Simulation summary

| crystal | space group | case | method | result |
|---|---|---|---|---|
| UNiC<sub>2</sub> | P4/nmm | - | r2SCAN meta-GGA | net magnetic moment μ 0.46 μB per atom |
| Ag2AlBTe4 | I-4 | temperature: 900, bands: hse06, carriers: electrons, doping: 19 | phonons at Γ and the response to a field (r²SCAN) | zero-frequency dielectric constant ε(0) given to AMSET 10.5; polar phonon effective energy ħω_eff 22 meV |